Crystal & Space group & Method & Phonon-limited resistivity at 300 K [μΩ cm] \\
\hline
Zr6Tc5Au & P-3m1, trigonal & DFT (PBEsol) & 20 \\
CaCuAl4 & Cmcm, orthorhombic & r2SCAN meta-GGA & 15 \\
NdPt3B & P4mm, tetragonal & r2SCAN meta-GGA & 8 \\
TiCuAl2 & P4/mmm & r2SCAN meta-GGA & 11 \\